Hf4C2SiSn in P-6m2, hexagonal; HSE06 (remark: doubtful: it includes the strain energy of another functional's geometry); formation energy: -0.86 eV per atom
BaNiGa in P6_3/mmc, hexagonal; LDA (remark: doubtful: it includes the strain energy of another functional's geometry); formation energy: -0.20 eV per atom
ZrAgZn in P-6m2, hexagonal; PET-OMAD-S (machine-learned potential); formation energy: -0.22 eV per atom
GaSnO3 in P-31m, trigonal; LDA (remark: doubtful: it includes the strain energy of another functional's geometry); formation energy: -1.85 eV per atom
Ba2Zn3Sn in Pmm2; PBEsol; formation energy: -0.32 eV per atom
BaPbF4 in P4/mmm; LDA (remark: doubtful: it includes the strain energy of another functional's geometry); formation energy: -3.33 eV per atom
TiAgSn in F-43m, cubic; HSE06 (remark: not the ground state); formation energy: 0.13 eV per atom
CsNaLiLaI6 in R3, rhombohedral; PBEsol; formation energy: -1.57 eV per atom
Sc2Se2Te in Immm, orthorhombic; vdW-DF3-opt2; formation energy: -1.56 eV per atom
SrMg2PAs in P3m1, trigonal; rSCAN (remark: doubtful: it includes the strain energy of another functional's geometry); formation energy: -1.15 eV per atom
Ta2WN3 in P-62c, hexagonal; r2SCAN+SOC; formation energy: -0.87 eV per atom
VNO5 in P4/nmm, tetragonal; BEEF-vdW; formation energy: -0.88 eV per atom
TiGaAs in P4/nmm, tetragonal; r²SCAN; formation energy: -0.56 eV per atom
PbMg3SeTe3 in Pmm2, orthorhombic; LDA; formation energy: -0.67 eV per atom
CsAuO2 in C2/m, monoclinic; SevenNet-0+D3(BJ) (machine-learned potential); formation energy: -0.72 eV per atom
CeAgGe in P6_3mc, hexagonal; PBEsol; formation energy: -0.49 eV per atom
SrMgCu2As2 in P-3m1, trigonal; HSE06; formation energy: -0.71 eV per atom
Be2Mg2OTe3 in P-4m2; PBEsol; formation energy: -0.64 eV per atom
Ga2AlP3 in C222, orthorhombic; optB86b-vdW (remark: doubtful: it includes the strain energy of another functional's geometry); formation energy: -0.49 eV per atom
Li2BaBiP in I4mm, tetragonal; PBEsol; formation energy: -0.72 eV per atom
CaZn3Se4 in Pm; r2SCAN+D3(BJ)-ATM (remark: doubtful: it includes the strain energy of another functional's geometry); formation energy: -1.06 eV per atom
BaSrZn2O2S2 in P3m1, trigonal; r²SCAN; formation energy: -2.03 eV per atom
Co2B in I4/mcm, tetragonal; TM; formation energy: -0.30 eV per atom
MgCd4Se2Te3 in R3m, rhombohedral; AM05; formation energy: -0.54 eV per atom
Ca6Al2N in C2/m, monoclinic; r2SCAN-L (remark: doubtful: it includes the strain energy of another functional's geometry); formation energy: -0.42 eV per atom
Sn2SeS3 in R-3m; LDA; formation energy: -0.44 eV per atom
HfPtNiCu in Pmmm, orthorhombic; LDA; formation energy: -0.54 eV per atom
SrTaNO2 in Ima2, orthorhombic; PBEsol; formation energy: -2.50 eV per atom
BaAl2Se4 in I422, tetragonal; rVV10 (remark: doubtful: it includes the strain energy of another functional's geometry); formation energy: -1.31 eV per atom
CaAg3Zn2 in P6/mmm, hexagonal; PBEsol; formation energy: -0.21 eV per atom
K2NaH3F6 in C2/m; r²SCAN; formation energy: -2.40 eV per atom
Cd2AlPO2 in Cmc2_1, orthorhombic; MACE-MPA-0 (machine-learned potential); formation energy: -1.22 eV per atom